First-principles data

According to ωB97M-V//ωB97X-D3(BJ), gaseous W(CO)4(NMe3) (name: tetracarbonyl(trimethylamine)tungsten) has an RMS radius of the excess-electron orbital in the relaxed anion of 2.2 Å.